Simulation summary

1. the reaction H2* + Cl* → HCl* + H* on Al/Co-terminated CoAl(110) precovered with 7.7 Cl per nm², 0.91 nm² cell: rev-vdW-DF2 (remark: DFT didn't follow the whole path) H-H distance in the transition state (breaking bond) 0.76 Å, H-Cl distance in the transition state (forming bond) 2.70 Å, magnitude of the transition state's imaginary frequency (rigid slab) 349 cm-1, net Bader charge on the adsorbate in the transition state -0.75 e, zero-point correction to the forward barrier 0.07 eV
2. wurtzite zinc oxide, S dopant on an O site complexed with a Cu dopant on a Zn site, in its lowest form at each charge: DD-r2SCAN (remark: not checked against measurements) relaxation volume (charge +2, Fermi level at the valence band top) 21.4 Å³, relaxation volume (charge +2, Fermi level at the conduction band bottom) 26.3 Å³, slope of the formation energy with tensile biaxial strain in the (001) plane (charge +2, Fermi level at the valence band top) -161 meV/%, slope of the formation energy with tensile strain under uniaxial stress along [100] (charge +2, Fermi level at the valence band top, minimum over orientations) -83 meV/%, slope of the formation energy with tensile strain under uniaxial stress along [100] (charge +2, Fermi level at the valence band top, maximum over orientations) 20 meV/%